When an O atom (bonded to 2 In and 2 Ga; 3.43 Å from the defect) at interstitial H (charge -1; as a hydroxyl; nearest metals Ga at 2.2 Å, Zn at 2.3 Å, Ga at 2.7 Å, Ga at 2.7 Å and In at 3.0 Å) in InGaZnO4 (amorphous) is calculated with LAK on r2SCAN geometries (remark: such values missed their lab check; a learned potential made the glass; metals trap two of the electrons, and in HSE06 such forms are almost never as stable as charge +1; the sign means little, as η is near 1), the quadrupole coupling C_Q of ¹⁷O is -2.66 MHz.
We ran HSE06 on r2SCAN geometries on an O atom (bonded to 3 In; 2.89 Å from the defect) at interstitial H (charge -1; as H on metal; nearest metals In at 1.8 Å, In at 1.9 Å, In at 2.8 Å, In at 2.9 Å and In at 3.5 Å) in In2O3 (amorphous) (remark: such values missed their lab check; a learned potential made the glass; usually not the lowest form at this charge; the sign means little, as η is near 1) and found that its quadrupole coupling C_Q of ¹⁷O is 4.43 MHz.
When an O atom (bonded to 2 In, 1 Ga and 1 Zn; 3.15 Å from the defect) at an O vacancy (charge +2; the missing O was bonded to 1 In, 1 Ga and 2 Zn; nearest metals Zn at 2.3 Å, Zn at 2.3 Å, Ga at 2.9 Å, Ga at 3.2 Å and In at 3.7 Å) in amorphous 4:2:3 indium-gallium-zinc oxide is calculated with r2SCAN meta-GGA (remark: such values missed their lab check; a learned potential made the glass; includes a lasting rearrangement of the glass), the quadrupole coupling C_Q of ¹⁷O is -3.33 MHz and the field-gradient asymmetry η is 0.52.
When an O atom (neighbours Ga at 1.84 Å (which has 4 O), Ga at 1.90 Å (3 O), In at 2.10 Å (5 O); 2.87 Å from the defect) at an O vacancy holding one H (charge -1; as H on metal; the missing O was bonded to 2 Ga and 1 Zn; nearest metals Zn at 1.7 Å, Ga at 1.8 Å, Ga at 2.6 Å, Zn at 2.9 Å and In at 3.2 Å) in amorphous 2:1:2 indium-gallium-zinc oxide is calculated with r2SCAN meta-GGA (remark: such values missed their lab check; a learned potential made the glass; it may ionize in a larger cell; metals trap two of the electrons, and in HSE06 such forms are almost never as stable as charge +1; includes a lasting rearrangement of the glass), the quadrupole coupling C_Q of ¹⁷O is 6.30 MHz and the field-gradient asymmetry η is 0.36.
We ran LAK on r2SCAN geometries on an O atom (bonded to 3 In and 1 Ga; 3.94 Å from the defect) at an O vacancy holding one H (charge -1; as H on metal; the missing O was bonded to 2 In and 1 Zn; nearest metals Zn at 1.8 Å, In at 2.1 Å, In at 2.3 Å, In at 3.3 Å and In at 3.4 Å) in amorphous 2:1:3 indium-gallium-zinc oxide (remark: such values missed their lab check; a learned potential made the glass; metals trap two of the electrons, and in HSE06 such forms are almost never as stable as charge +1; includes a lasting rearrangement of the glass) and found that its quadrupole coupling C_Q of ¹⁷O is 2.51 MHz.
When an O atom (bonded to 3 Ga; 3.25 Å from the defect) at an O vacancy (charge 0; the missing O was bonded to 1 In and 2 Ga; nearest metals Ga at 1.6 Å, Ga at 1.7 Å, In at 2.2 Å, In at 3.3 Å and Ga at 3.5 Å) in amorphous indium gallium oxide with an atomic In:Ga ratio of 1:2 is calculated with HSE06 on r2SCAN geometries (remark: such values missed their lab check; a learned potential made the glass), the quadrupole coupling C_Q of ¹⁷O is 6.50 MHz.
We ran r2SCAN meta-GGA on an O atom (bonded to 3 In and 1 Zn; 2.68 Å from the defect) at an O vacancy holding one H (charge +1; as H on metal; the missing O was bonded to 3 In and 1 Zn; nearest metals Zn at 1.6 Å, In at 2.1 Å, In at 2.6 Å, Zn at 3.0 Å and In at 3.0 Å) in amorphous 5:1:3 indium-gallium-zinc oxide (remark: such values missed their lab check; a learned potential made the glass) and found that its quadrupole coupling C_Q of ¹⁷O is 1.71 MHz and its field-gradient asymmetry η is 0.67.
We ran r2SCAN meta-GGA on an O atom (bonded to 2 Ga and 1 Zn; 2.71 Å from the defect) at interstitial H (charge -1; as H on metal; nearest metals Ga at 1.5 Å, Ga at 1.8 Å, Ga at 3.0 Å, Ga at 3.1 Å and Ga at 3.2 Å) in amorphous Ga-Zn oxide (Ga:Zn = 5:1) (remark: such values missed their lab check; a learned potential made the glass; usually not the lowest form at this charge) and found that its quadrupole coupling C_Q of ¹⁷O is 4.96 MHz and its field-gradient asymmetry η is 0.34.
When an O atom (bonded to 2 In, 1 Ga and 1 Zn at 1.90 to 2.33 Å) in amorphous 3:1:2 indium-gallium-zinc oxide (quenched sample no. 7, free of defects) is calculated with r2SCAN meta-GGA (remark: such values missed their lab check; a learned potential made the glass), the quadrupole coupling C_Q of ¹⁷O is 2.98 MHz and the field-gradient asymmetry η is 0.57.
When an O atom (bonded to 2 In, 1 Ga and 1 Zn; 3.79 Å from the defect) at an O vacancy holding one H (charge +1; as H on metal; the missing O was bonded to 3 In; nearest metals In at 2.1 Å, In at 2.1 Å, In at 2.1 Å, Ga at 3.5 Å and In at 3.8 Å) in amorphous 3:1:1 indium-gallium-zinc oxide is calculated with LAK on r2SCAN geometries (remark: such values missed their lab check; a learned potential made the glass), the quadrupole coupling C_Q of ¹⁷O is -2.27 MHz.
When an O atom (bonded to 2 In and 1 Ga; 3.18 Å from the defect) at an O vacancy holding one H (charge +1; as H on metal; the missing O was bonded to 2 In and 2 Zn; nearest metals Zn at 1.8 Å, Zn at 2.0 Å, In at 2.3 Å, In at 2.6 Å and Ga at 3.4 Å) in amorphous 2:1:1 indium-gallium-zinc oxide is calculated with LAK on r2SCAN geometries (remark: such values missed their lab check; a learned potential made the glass), the quadrupole coupling C_Q of ¹⁷O is 5.15 MHz.
When an O atom (bonded to 4 In at 2.18 to 2.32 Å) in amorphous In-Ga oxide (In:Ga = 3:1) (defect-free, quenched sample 2) is calculated with LAK on r2SCAN geometries (remark: such values missed their lab check; a learned potential made the glass), the quadrupole coupling C_Q of ¹⁷O is 3.14 MHz.
We ran r2SCAN meta-GGA on an O atom (bonded to 1 In, 2 Ga and 2 Zn at 2.06 to 2.24 Å) in amorphous In-Ga-Zn oxide (In:Ga:Zn = 2:2:1) (defect-free, quenched sample 3) (remark: such values missed their lab check; a learned potential made the glass) and found that its quadrupole coupling C_Q of ¹⁷O is 2.41 MHz and its field-gradient asymmetry η is 0.39.
We ran HSE06 on r2SCAN geometries on an O atom (bonded to 1 In and 2 Ga; 3.18 Å from the defect) at an O vacancy holding one H (charge -1; as H on metal; the missing O was bonded to 1 In and 2 Ga; nearest metals Ga at 1.9 Å, Ga at 2.1 Å, In at 2.2 Å, In at 3.5 Å and Ga at 3.7 Å) in amorphous indium gallium oxide with an atomic In:Ga ratio of 1:1 (remark: such values missed their lab check; a learned potential made the glass; metals trap two of the electrons, and in HSE06 such forms are almost never as stable as charge +1) and found that its quadrupole coupling C_Q of ¹⁷O is 4.76 MHz.
When an O atom (bonded to 2 Ga and 1 Zn; 3.55 Å from the defect) at interstitial H (charge -1; as a hydroxyl; nearest metals Ga at 2.4 Å, Zn at 2.6 Å, In at 2.7 Å, Ga at 2.8 Å and In at 2.9 Å) in amorphous 3:2:1 indium-gallium-zinc oxide is calculated with HSE06 on r2SCAN geometries (remark: such values missed their lab check; a learned potential made the glass; it may ionize in a larger cell; metals trap two of the electrons, and in HSE06 such forms are almost never as stable as charge +1), the quadrupole coupling C_Q of ¹⁷O is 4.31 MHz.
We ran HSE06 on r2SCAN geometries on an O atom (bonded to 1 Ga and 3 Zn; 3.06 Å from the defect) at interstitial H (charge +1; as a hydroxyl; nearest metals Ga at 2.5 Å, Zn at 2.5 Å, Zn at 2.6 Å, Zn at 2.7 Å and In at 2.8 Å) in amorphous 1:1:4 indium-gallium-zinc oxide (remark: such values missed their lab check; a learned potential made the glass) and found that its quadrupole coupling C_Q of ¹⁷O is 2.62 MHz.